DFT results

Pt9Sc2Zn [P4/mmm, no. 123]; r2SCAN meta-GGA; λ at the reflectance dip 700 nm; reflectance at the local minimum of the reflection spectrum 51 %
CaSi2SrZn2 [P-3m1, no. 164]; r2SCAN meta-GGA; λ at the reflectance dip 390 nm; reflectance at the local minimum of the reflection spectrum 35 %
BaNiO4Y [I4mm, no. 107]; r²SCAN+U; λ at the reflectance dip 440 nm; reflectance at the local minimum of the reflection spectrum 10 %
Mg2ScZn3 [P-3m1, no. 164]; r2SCAN meta-GGA; λ at the reflectance dip 500 nm; reflectance at the local minimum of the reflection spectrum 54 %